Simulation summary

P4/nmm ZrSiSe(001) on R-3m NaHoS2(10-14) by r2SCAN+rVV10 with HSE06 band edges (remark: this method failed a lab check: a barrier's change between two metals on one substrate; 4f levels left out) => n-type SBH 2.27 eV, p-type SBH 0.84 eV
Sr5Si3/Si(001) stack, with As segregation by r2SCAN with HSE06 band edges (remark: this method failed its lab check) => n-type SBH 0.32 eV, p-type SBH 0.80 eV
NiSi/Si(110) stack, with Ga segregation by r2SCAN with HSE06 band edges (remark: this method failed its lab check) => n-type SBH 0.53 eV, p-type SBH 0.59 eV
film of Pt(100) on ZnAs2(100) by r2SCAN+rVV10 with HSE06 band edges (remark: this method failed a lab check: a barrier's change between two metals on one substrate) => n-type SBH 0.61 eV, p-type SBH 0.27 eV
Pd5In3 on diamond(111) by r2SCAN with HSE06 band edges (remark: this method failed its lab check) => n-type SBH 3.97 eV, p-type SBH 1.33 eV
amorphous Be2Ta2O7/GaN heterojunction by r2SCAN with hybrid band edges (remark: a learned potential made the glass; this method failed a lab check: barrier for electrons) => conduction-edge offset (Be2Ta2O7 relative to GaN) 1.564 eV
Pt(111) on BaO-ended BaSnO3(001) (cubic perovskite structure) by r2SCAN+rVV10 with HSE06 band edges => n-type SBH 0.66 eV
film of Cu3Al(100) on Ho2O2Se(0001) by r2SCAN+rVV10 with HSE06 band edges (remark: this method failed a lab check: a barrier's change between two metals on one substrate; 4f levels left out) => n-type SBH 1.79 eV, p-type SBH 1.17 eV
Zr/BP(001) stack by r2SCAN with HSE06 band edges (remark: this method failed a lab check: a barrier's change between two contacts on one III–V crystal; this method failed a lab check: a barrier's change between two nitrides or other such compounds on Si or Ge) => n-type SBH 0.84 eV, p-type SBH 1.10 eV
BaSi6/Si(001) stack, with As segregation by r2SCAN with HSE06 band edges (remark: this method failed its lab check) => n-type SBH 0.49 eV, p-type SBH 0.63 eV
the interface of HfSi2(010) on Si(001) by r²SCAN (remark: an idealized interface; this method failed its lab check) => electron Schottky barrier height 0.15 eV, Schottky barrier height to p-type material, φ_Bp 0.63 eV
film of MoC(11-20) on Nb2O5(100) by r2SCAN+rVV10 with HSE06 band edges (remark: this method failed a lab check: a barrier's change between two metals on one substrate) => n-type SBH 0.26 eV, p-type SBH 3.85 eV
Al_Si at the Y3Si5(0001)/Si(111) interface, at a coverage of 1.3 × 10¹⁴ atoms cm⁻² by r²SCAN (remark: an idealized interface; this method failed its lab check) => electron Schottky barrier height 0.34 eV, Schottky barrier height to p-type material, φ_Bp 0.44 eV
ML MoSi2N4/Sc(10-10) interface by r2SCAN+rVV10 with HSE06 band edges (remark: this method failed a lab check: a barrier's change between two contacts, against spectra) => n-type SBH -0.084 eV, p-type SBH 2.461 eV
film of MnPt(001) on Bi2Al4O9(001) by r2SCAN+rVV10 with HSE06 band edges (remark: this method failed a lab check: a barrier's change between two metals on one substrate) => n-type SBH 1.36 eV, p-type SBH 2.50 eV
P-62m Pd2Si(11-21) on R-3m Sr3V2O8(0001) by r2SCAN+rVV10 with HSE06 band edges (remark: this method failed a lab check: a barrier's change between two metals on one substrate) => n-type SBH 1.44 eV, p-type SBH 3.80 eV